## Cs2ZrBr5Cl [Cm]
GGA-PBEsol results
isotropic shear modulus μ (Hill approximation): 5.37 GPa
Hill-averaged Young's modulus: 13.92 GPa
Γ-point frequency of the computational cell's topmost phonon branch: 293.8 1/cm
ΔE_mix vs. P-3m1 Cs2ZrCl6 and P-3m1 Cs2ZrBr6: 1.909 meV atom⁻¹
VRH Poisson's ratio: 0.296
polycrystalline longitudinal sound velocity: 2.078 km s⁻¹

## BeZnCd2Se4 [P-42m]
PET-OMAD-S+D3(BJ) (machine-learned potential) results
average volume per atom: 23 Å³/atom

## VS2 [P63mc]
HSE06+D3(BJ) results
magnetization M: 0.3 μB/atom

## Ba2Au3Pb [Pmm2]
GGA-PBEsol results
heat of formation: -0.6 eV per atom

## In2SnS [R-3m]
HSE results
lowest zone-centre optic mode frequency (negative when imaginary): 67.99 1/cm

## CdHg2TeSSe [P21]
GAM results
bulk elastic modulus: 34 GPa

## NaF3 [R-3m]
r²SCAN results
average volume per atom: 11 Å³/atom

## TaNbWMo [I4/mmm], under biaxial strain of -0.5% in the (001) plane
r²SCAN results
a: 4.532 Å
c lattice constant: 12.95 Å
ρ_calc: 13.82 g/cm3
mean NN distance: 2.780 Å
shortest center-to-vertex distance in the W coordination polyhedron: 2.784 Å
maximum first-shell bond length around tungsten: 2.795 Å
measured: unstrained TaNbWMo (bcc, Im-3m): density 13.75 g/cm³ (as-cast, near-equiatomic)

## Ag2CdGeS2Te2 [C2]
HSE results
calculated energy gap: 1.1 eV

## HfSn2S3Se3 [P3m1]
rSCAN results
remark: doubtful: it includes the strain energy of another functional's geometry
heat of formation: -0.9 eV per atom

## MgSc2SiO6 [R-3]
SCAN+rVV10 results
average volume per atom: 10 Å³/atom

## Mg6AlSn [P4/mmm]
OFR2 results
heat of formation: -0.1 eV per atom

## montroydite (HgO), shear strain of +1.12% between the [100] and [001] directions
r²SCAN+D3(BJ) results
strain energy: 0.072 meV atom⁻¹
σ_shear: 0.130 GPa

## HfAg5 [P4/mmm], under biaxial strain of +1% in the (001) plane
GGA-PBEsol results
density of states within about 0.2 eV of the Fermi energy: 0.539 states/eV per atom
direction-averaged in-plane stress σip (positive for tension): 0.780 GPa

## Bi4P2S3 [P-3m1]
LDA results
isotropic shear modulus μ (Hill approximation): 38.70 GPa
Hill-averaged Young's modulus: 94.05 GPa
c11: 127.7 GPa
c12: 31.25 GPa
c13: 32.77 GPa

## Sc2Ti2SiGe [Imma]
PET-OMat-S (machine-learned potential) results
heat of formation: -0.7 eV per atom